First-principles data

- rock-salt ytterbium monosulfide: vdW-DF3-opt2 (remark: the same as its TO mode, since it is a metal in this method) LO phonon at Γ 233 cm⁻¹; vs experimental value: zone-centre LO phonon 276 cm⁻¹ (77 K, IR)
- Mn3O4 [I41/amd]: PBE+D3 (remark: D3 may have made this false; the highest of several in any direction) LO phonon at Γ 618 cm⁻¹